Computed values

Calculations on the point defect Cu_Fe (12-fold site) in tetragonal diiron arsenide (space group P4/nmm, #129) (1 out of 16) with DFT-PBEsol yield a density of states within about 0.4 eV of the Fermi energy of 0.990 states/eV per atom, a degree of spin polarisation around EF of -48.97 %, a total magnetic moment per cell of 22.19 Bohr magnetons and a maximum site-projected spin moment of 2.076 Bohr magnetons. Calculations on the (11-20) surface of PtAuSn2 (space group P-3m1) (8.6 Å film) with DFT-PBE yield a density of states within about 0.2 eV of the Fermi energy of 0.620 states/eV per atom. With PBE+D3(BJ), we obtain for a 2D form of trigonal HfSSe (space group P3m1, #156) (4L) (remark: doubtful) an ionization potential (IP) of 5.65 eV. Calculations on hexagonal Ba3SrH6N2Se12 (space group P-6, #174) with DFT-PBE yield an E_form of -0.48 eV per atom. Calculations on the cubic RuCoZnGe (110) surface (space group F-43m, #216) (4.1 Å thick) with DFT-PBEsol yield an average nearest-neighbor distance of 2.481 Å, a slab thickness between the outermost nuclei of 2.690 Å and a separation of the closest pair of atoms of 2.443 Å. Calculations on monoclinic Al6As2PSb3 (space group Cm, #8) with DFT-PBE yield a Vickers hardness (empirical model) of 5.133 GPa, a longitudinal sound speed in the polycrystalline material of 5.255 km s⁻¹, a transverse sound velocity vt of the polycrystalline aggregate of 3.017 km s⁻¹ and a θD^el of 335.8 K. With DFT-PBEsol, we obtain for InGaAl2Se2S4 (space group Pm) an E_form of -0.73 eV per atom. With PBE+D3(BJ), we obtain for the tetragonal CuZnAl4 (100) surface (space group I422, #97) (12.2 Å thick) (remark: doubtful: it includes the strain energy of another functional's geometry) a surface energy σ of 1.46 J/m^2. With DFT-PBE, we obtain for a 2D form of monoclinic ordered W0.5Mo0.5S2 (space group C2/m, #12) (2L) an ionization potential (IP) of 5.37 eV. With HSE03, we obtain for Sb3TeSe2 (space group P-3m1) (remark: doubtful: the k-points may have missed a band edge, or a crossing of bands) a computed E_LUMO − E_HOMO of 0.040 eV. Calculations on a 2D form of BaSrHf2Se12 with DFT-PBE (remark: doubtful: the cell and its end members may not have kept one structure) yield a mixing enthalpy ΔH_mix with respect to SrHfSe6 and BaHfSe6 in the same 2D structure of 5.303 meV atom⁻¹. Calculations on the point defect Sn_Si in C54 titanium disilicide (space group Fddd, #70) (doped at 1 in 24, biaxially strained by +2.4% in the (001) plane) with DFT (r2SCAN) yield a density of states within about 0.4 eV of the Fermi energy of 0.346 states/eV per atom. Calculations on orthorhombic Mo9B5P (space group Cmmm, #65) (closely spaced dopants) with PET-OMAD-S (machine-learned potential) yield a binding energy Eb of the defect pair (negative for attraction) of -0.045 eV. With DFT (LDA), we obtain for the trigonal GaBN2 (11-20) surface (space group P3m1, #156) (8.6 Å thick) a computed minimum direct band gap of 2.160 eV. With vdW-DF-cx, we obtain for Al substituting for Zn (next to 4 S) in Zn5S4Se (space group I-4) (1 in 15) (remark: doubtful: it includes the strain energy of another functional's geometry) a ΔE_sub of 1.13 eV. Calculations on tetragonal Co2ZrSi2 (space group I4/mmm, #139) with DFT-PBEsol yield an a-axis lattice constant of 3.702 Å, a c-axis lattice parameter of 9.582 Å, a theoretical density of 6.707 g/cm³, an average nearest-neighbor distance of 2.349 Å and a separation of the closest pair of atoms of 2.219 Å. With AM05, we obtain for a neutral Co interstitial in Co2Al5 (space group P63/mmc) (28-atom cell) a density of states within about 0.4 eV of the Fermi energy of 0.385 states/eV per atom. Calculations on the point defect C_Se in trigonal PdTeSe (space group P3m1, #156) (1 out of 9) with DFT (r2SCAN) yield an a-axis lattice constant of 3.889 Å, a c-axis lattice parameter of 5.076 Å, a doped-site bond distance d_avg, averaged over the 3 nearest neighbours of 2.077 Å and a ΔV_atom/V_atom of -1.343 %. Calculations on monoclinic W3Te5S (space group Cm, #8) with DFT (LDA) (remark: doubtful: it includes the strain energy of another functional's geometry) yield an energy relative to the composition-weighted average of WS2 and WTe2 in their R3m forms of 19.48 meV atom⁻¹. Calculations on the (110) surface of Ni (space group Fm-3m) (4.9 Å film) with DFT-PBEsol yield an average nearest-neighbor distance of 2.383 Å, a slab thickness between the outermost nuclei of 3.477 Å and a separation of the closest pair of atoms of 2.383 Å. With DFT-PBEsol, we obtain for the (010) surface of TaMo (space group Cmmm) (9.3 Å film) a density of states within about 0.2 eV of the Fermi energy of 0.812 states/eV per atom. With DFT-PBEsol, we obtain for In substituting for Si (site 2 of 3) in TiSiC2 (space group P3m1) (1 in 9) a ΔE_sub of 3.32 eV. Calculations on the point defect Ni_Ru in orthorhombic ruthenium diboride (space group Pmmn, #59) (1 out of 8) with DFT-PBEsol yield a density of states within about 0.4 eV of the Fermi energy of 0.305 states/eV per atom. Calculations on a neutral Sb vacancy (8-fold site) in Hf2GaSb3 (space group P-4m2) (24-atom cell) with DFT-PBE yield a density of states within about 0.4 eV of the Fermi energy of 0.431 states/eV per atom.